Calculated properties

Compound  Case  Functional  Remark  Result
elementary step Mo(C6H6)2* + * → Mo(C6H6)* + C6H6* on Mo(321)  -  harmonic transition-state theory on rev-vdW-DF2  this method missed its lab check on barriers; DFT didn't follow the whole path  lg(k_fwd/s⁻¹) at 200 °C 10.7; lg(k_fwd/s⁻¹) at 300 °C 10.9; lg(k_fwd/s⁻¹) at 400 °C 11.1; common logarithm of the rate constant of the back reaction in s⁻¹ per site, at 300 °C and unit coverages 0.6; log10 of the reactive sticking coefficient at 300 °C 0.0
splitting of surface-bound CH3CH2OH into surface-bound CH2CH2OH and one H adatom on Ru(0001) with C6H5C2H5 preadsorbed at an areal density of 1.3 nm⁻²  1.59 nm² cell, PhEt: ethylbenzene  harmonic transition-state theory on r2SCAN+rVV10//rev-vdW-DF2  the same calculation in rev-vdW-DF2 missed its lab check on clean surfaces' barriers  lg(k_fwd/s⁻¹) at 200 °C 5.5; lg(k_fwd/s⁻¹) at 300 °C 6.7; lg(k_fwd/s⁻¹) at 400 °C 7.5; common logarithm of the rate constant of the back reaction in s⁻¹ per site, at 300 °C and unit coverages 5.0
reaction SiBr* + H* → HBr* + Si* on Si-terminated C54-TiSi2(111)  -  harmonic transition-state theory on r2SCAN+rVV10//rev-vdW-DF2  the same calculation in rev-vdW-DF2 missed its lab check on barriers; only an estimate, as no saddle converged  lg(kf/s⁻¹) at 200 °C, site-normalised, unit coverages -3.0; lg(kf/s⁻¹) at 300 °C, site-normalised, unit coverages -0.1; lg(kf/s⁻¹) at 400 °C, site-normalised, unit coverages 2.0
the reaction CH3C(CH2)CH2* → CH3C(CH)CH2* + H* on Al-terminated Al3Ta(110)  -  harmonic transition-state theory on RPBE//rev-vdW-DF2  -  lg(k_fwd/s⁻¹) at 200 °C -0.6; lg(k_fwd/s⁻¹) at 300 °C 1.8; lg(k_fwd/s⁻¹) at 400 °C 3.5
reaction NiHCl* + H* → NiCl* + H2* on the Al/Ni-terminated NiAl(110) surface  -  harmonic transition-state theory on r2SCAN+rVV10//rev-vdW-DF2  the same calculation in rev-vdW-DF2 missed its lab check on barriers  lg(kf/s⁻¹) at 200 °C, site-normalised, unit coverages -0.6; lg(kf/s⁻¹) at 300 °C, site-normalised, unit coverages 1.8; lg(kf/s⁻¹) at 400 °C, site-normalised, unit coverages 3.5; common logarithm of the rate constant of the back reaction in s⁻¹ per site, at 300 °C and unit coverages 7.2
bond scission of adsorbed Al(C2H5)2 that gives Al(C2H5)* and C2H5* on the Al-terminated (100) surface of RuAl  -  harmonic transition-state theory on optB88-vdW//rev-vdW-DF2  the same calculation in rev-vdW-DF2 missed its lab check on barriers  lg(k_fwd/s⁻¹) at 200 °C 8.0; lg(k_fwd/s⁻¹) at 300 °C 8.8; lg(k_fwd/s⁻¹) at 400 °C 9.4; common logarithm of the rate constant of the back reaction in s⁻¹ per site, at 300 °C and unit coverages 10.3
reaction Hf(N(CH3)2)(NH)* → Hf(N(CH3)2)* + NH* on Hf/N-terminated HfN(100)  -  harmonic transition-state theory on r2SCAN+rVV10//rev-vdW-DF2  the same calculation in rev-vdW-DF2 missed its lab check on barriers; the program warned about an electronic state  lg(k_fwd/s⁻¹) at 200 °C -13.6; lg(k_fwd/s⁻¹) at 300 °C -9.0; lg(k_fwd/s⁻¹) at 400 °C -5.7; common logarithm of the rate constant of the back reaction in s⁻¹ per site, at 300 °C and unit coverages 10.2
reaction RhCp(CO)2* → RhCp(CO)* + CO* on Rh(111) precovered with 10.2 O per nm²  1.57 nm² cell  harmonic transition-state theory on rev-vdW-DF2  this method missed its lab check on clean surfaces' barriers; may be too fast, as any rise to the separated fragments isn't counted  lg(k_fwd/s⁻¹) at 200 °C 9.6; lg(k_fwd/s⁻¹) at 300 °C 10.1; lg(k_fwd/s⁻¹) at 400 °C 10.4; common logarithm of the reaction probability per surface collision from the gas phase at 300 °C, layer blocking not included 0.0